Simulation summary

dissociative electron capture by Re(OH)$_2$ in the gas phase giving Re(OH) + OH⁻ | B2GP-PLYP-D3(BJ)//ωB97X-D3(BJ) (remark: not checked against measurements; a ground state's spin is unsure) | 0 K thermochemical threshold energy: 2.85 eV
gas-phase dissociative ionization e⁻ + ZrCpH → ZrH + Cp⁺ + 2 e⁻ | B2GP-PLYP-D3(BJ)//ωB97X-D3(BJ) (remark: not checked against measurements; a ground state's spin is unsure) | 0 K thermochemical threshold energy: 13.14 eV
gas-phase dissociative electron attachment e⁻ + WO2(OH)(OtBu) → WO2(OtBu) + OH⁻ | B2GP-PLYP-D3(BJ)//ωB97X-D3(BJ) (remark: not checked against measurements) | 0 K thermochemical threshold energy: 3.42 eV
the gas-phase dissociative electron attachment e⁻ + Rh(acac)(C2H4)2 → Rh(acac)(C2H4)⁻ + C2H4, acac: acetylacetonato | B2GP-PLYP-D3(BJ)//ωB97X-D3(BJ) (remark: not checked against measurements) | 0 K thermochemical threshold energy: 1.01 eV
the gas-phase ion-pair formation e⁻ + ReO3Cl → ReO2Cl⁺ + O⁻ + e⁻ | ωB97M-V//ωB97X-D3(BJ) (remark: not checked against measurements) | 0 K thermochemical threshold energy: 14.13 eV
dissociative electron attachment to gas-phase Ru(CO)(N$_2$) producing Ru(CO)⁻ and N$_2$ | B2GP-PLYP-D3(BJ)//ωB97X-D3(BJ) (remark: not checked against measurements; spin-contaminated) | 0 K thermochemical threshold energy: -0.16 eV
the gas-phase dissociative ionization e⁻ + Co(CO)(NO)(PH3) → Co(NO)(PH3)⁺ + CO + 2 e⁻ | ωB97M-V//ωB97X-D3(BJ) (remark: not checked against measurements; unsure, as CCSD(T) disagrees; spin-contaminated; a ground state's spin is unsure) | 0 K thermochemical threshold energy: 7.68 eV
gas-phase reaction e + PtF$_3$ → PtF$_2$ + F⁺ + 2e | PBE0-D3(BJ)//ωB97X-D3(BJ) (remark: not checked against measurements) | 0 K thermochemical threshold energy: 19.69 eV